Calculated properties

Crystal & System & Method & Remark & Result \\
\hline
Be atom occupying an Ti site in amorphous TiB$_{2}$ & mean over sites & r²SCAN & not checked against measurements; a learned potential made the glass; some hops differ from the host atom's; sites were chosen for an easy hop of the host's atom & dopant–vacancy pair binding energy, adjacent Ti vacancy, positive if attractive 0.02 eV \\
Pt on Ti's site in amorphous Ti42C17N41 & mean over sites & r²SCAN & not checked against measurements; a learned potential made the glass; some hops differ from the host atom's; only 2 sites gave a value; sites were chosen for an easy hop of the host's atom & dopant–vacancy pair binding energy, adjacent Ti vacancy, positive if attractive 0.50 eV; vacancy-assisted diffusion activation energy measured from the Ti self-diffusion value (difference of migration barriers, less the binding to the vacancy) -0.62 eV \\